Computed values

Ti5Pt4Au in P4/mmm, no. 123; r²SCAN; bulk modulus B0: 199 GPa